First-principles data

At the PBEsol, harmonic level, CsZnSb in No. 194 (element: Cs) shows a DFT-PBEsol per-axis ⟨u²⟩^(1/2) of Cs at T = 298 K of 0.163 Å.
According to PBEsol, harmonic, CsMg4P3 in No. 123 (element: Cs) has a DFT-PBEsol per-axis ⟨u²⟩^(1/2) of Cs at T = 298 K of 0.178 Å.